Simulation summary

hydroxylated wurtzite ZnO(10-10) slab with surface densities of 3.0 terminal OH, 3.0 bridging OH and 3.0 H2O per nm², surface O atom (bonded to Zn, and to Si of the adsorbate; accepting 2 H bonds from O; 0.1 Å above the adsorbate-free surface's top heavy atom) beside the adsorbed product of the step O-H* + SiMe3(NMe2) → O-SiMe3* + HNMe2, coverage 0.75 per nm² by HSE06 ΔSCF on r²SCAN+rVV10 geometries (remark: its lab check passed, but had no case like this; the product may have lower forms) -> core-level O 1s binding energy (from the vacuum level of the adsorbate-free surface, calibrated to one measured line) 535.09 eV, core-level O 1s binding-energy shift (relative to the substrate's own line) 0.14 eV
a free-standing (211) film of 5 cation layers cut from antipolar orthorhombic (Pbca) HfO2, indexed on a 10.0 × 5.2 × 5.0 Å cell, with 4 × (O replaced by 2 F) on each face per 89 Å² cell by r²SCAN+rVV10 (remark: not checked against measurements) -> mean bond length in cation layer 1 (counted from the surface, mean of both faces) 2.113 Å, mean bond length in cation layer 2 (counted from the surface, mean of both faces) 2.134 Å, mean bond length in cation layer 3 (counted from the surface, mean of both faces) 2.133 Å
InGaZnO4 (space group P2/m), W on In's site next to a vacancy of Ga, Ga and Zn ordered in rows, charge -1, spin 1/2, on the In site with 6 O at a mean 2.19 Å, about C1 symmetry, nucleus: W with 6 O at 1.80 to 2.10 Å, part of the defect and with the most spin by DD-PBE0 on HSE06 geometries (remark: transition-metal guests' couplings missed their lab check; sensitive to the k-mesh; much of the isotropic part may be the PAW potential's error; the PAW potential made test molecules' isotropic parts too large; the orbital term is left out, and may be large; the isotropic part lacks core polarization) -> isotropic ¹⁸³W hyperfine coupling a -144 MHz
gaseous Nb(NtBu), name: (tert-butylimido)niobium by binary-encounter-Bethe (BEB) theory on G0W0 levels//ωB97X-D3(BJ) (remark: not checked against measurements) -> total electron-impact ionization cross section at 8 eV 0.865 Å², total electron-impact ionization cross section at 10 eV 2.27 Å², total electron-impact ionization cross section at 12 eV 3.77 Å², total electron-impact ionization cross section at 15 eV 6.60 Å², total electron-impact ionization cross section at 20 eV 11.4 Å², total electron-impact ionization cross section at 30 eV 17.4 Å²
Q³ α-cristobalite SiO2(101) surface (4.9 SiOH nm⁻²), band of the O-H stretch of weakly hydrogen-bonded OH bonded to Si (the higher in wavenumber of 2 such; 2 modes per cell) at the reacting site before the step O-SiMe3* + ZrCl4 → O-ZrCl3* + SiMe3Cl (earlier: SiMe3(NMe2) binds at O-H and loses NMe2 as HNMe2), 1.6 nm² cell by GGA-PBEsol -> mean length of the stretching bonds 0.980 Å
Mo(110), with half a layer of O in threefold hollows (2×1), band of the N-H stretch of NH bonded to two Mo and N (one mode per cell) at the reacting site after the step N2H4 → NHNH2* + H* (N2H4 dissociates at a bond to H), 1.1 nm² cell by GGA-PBEsol (remark: the product may have lower forms) -> mean length of the stretching bonds 1.031 Å
gas-phase protolysis RuCp2 + HBr → RuCpBr + CpH by PW6B95-D3(BJ)//ωB97X-D3(BJ) (remark: the same calculation in ωB97M-V missed its lab check on activation energies; the saddle lies below the separated products) -> activation enthalpy at 298 K (from separated reactants, singlet path) 125.7 kJ/mol
a-InGaZnO (In:Ga:Zn = 5:1:6), mean spectrum of 8 random O atoms, defect-free, quenched sample 6, 1 eV broadening, energy scale calibrated to ZnO's measured peak by r²SCAN with a full core hole (remark: such values missed their lab check; a learned potential made the glass) -> onset of the O K-edge absorption (where the cross-section reaches 0.25 Mb) 531.76 eV, centroid of the O K-edge absorption (over 528 to 548 eV) 538.40 eV, peak energy of the O K-edge absorption (the only peak) 534.1 eV
InAlP2, P-4m2 phase, with 3.12% of P replaced by Si (6.8 × 10^20 cm^-3), ordered alloy, periodic array of neutral dopants, at the undoped r2SCAN lattice, no spin-orbit coupling by HSE06 on r²SCAN geometries (remark: not checked against measurements) -> shift of the conduction band edge on doping (aligned at the host's cores) 0.014 eV, spectral weight kept by the conduction band edge 99 %, share of the conduction band edge on Si 0.7 %, spin splitting of the conduction band edge (minority minus majority) 0.013 eV
ruthenium (0001) bearing a complete H adlayer in the fcc positions, N atom (in a molecule with no bond to the surface; bonded to 2 H and C) of intact adsorbed aniline, coverage 0.99 per nm² by RPBE ΔSCF on r²SCAN+rVV10 geometries (remark: not checked against measurements) -> core-level N 1s binding-energy shift (relative to N bonded to 2 H and C in gaseous aniline, after adding the adsorbate-free surface's work function) -1.34 eV
As vacancy with added H near the interface of Al2O3 on cation-terminated In0.5Ga0.5As(001), 7.9 Å into the In0.5Ga0.5As from interface 1, the upper cation-terminated (001) face of In0.5Ga0.5As against Al2O3 by HSE (remark: one site in one model; not checked against measurements) -> binding energy (positive if bound) relative to a free H atom (charge +1 before and after) 1.90 eV, binding energy (positive if bound) relative to a free H atom (charge 0 before and after) 2.82 eV, binding energy (positive if bound) relative to a free H atom (Fermi level at the VBM of In0.5Ga0.5As) 2.32 eV, binding energy (positive if bound) relative to a free H atom (Fermi level at mid-gap of In0.5Ga0.5As) 2.33 eV, binding energy (positive if bound) relative to a free H atom (Fermi level at the CBM of In0.5Ga0.5As) 2.59 eV
hydroxylated m-ZrO2(-111), OH_br density = 4.5 nm⁻² (br = bridging), reaction O-H* + TaCl5 → O-TaCl4* + HCl (first ligand exchange), 1.33 nm² cell by r²SCAN+rVV10 (remark: not checked against measurements; a more strongly bound state lies off this path) -> adsorption energy before reaction (negative if bound) -2.70 eV
gaseous TiEtCl3, name: trichloro(ethyl)titanium by binary-encounter-Bethe (BEB) theory on G0W0 levels//ωB97X-D3(BJ) (remark: not checked against measurements) -> peak total electron-impact ionization cross section 19.6 Å², electron energy at the peak of the ionization cross section 71 eV
selenium vacancy with an added oxygen atom near the interface of amorphous Al2O3 on monolayer WSe2, 1.6 Å into the monolayer WSe2 from interface 1 by HSE06+D3(BJ) (remark: one site in one model) -> net spin moment (charge state -3) 1 μB, length of the O atom's shortest bond, to Al (charge state -3) 1.754 Å, intrinsic atomic orbital (IAO) charge of the O atom (charge state -3) -0.85 e, largest Hirshfeld spin of one atom, on W (charge state -3) 0.59 μB
β-ZrF4(-111), reaction ZrH2* + F* + H2(g) → ZrH3* + HF(g) at a top Zr atom (originally bonded to 6 F), 1.80 nm² cell by ωB97M-V//r²SCAN+rVV10 (remark: not checked against measurements) -> reaction energy of the ligand's uptake 1.90 eV
alpha-Al2O3, Ru at the Al position, charge +2, spin 3/2, about C3 symmetry, nucleus: Al with 6 O at 1.80 to 2.08 Å, 2.74 Å from the atom with the most spin by HSE (remark: the isotropic part lacks core polarization) -> principal ²⁷Al hyperfine value (smallest in size) -0.31 MHz, principal ²⁷Al hyperfine value (middle in size) -0.31 MHz, principal ²⁷Al hyperfine value (largest in size) 2.17 MHz